DFT results

When SnS-structured monolayer SnSe (at +4% biaxial strain, uniform polarization reversal at fixed lattice, at the transition state) is calculated with r2SCAN+rVV10 (remark: not checked against measurements), the minimum Sn–Se distance for 5-fold coordinated Sn is 2.67 Å and the max. Sn-Se distance (Sn CN = 5) is 3.55 Å.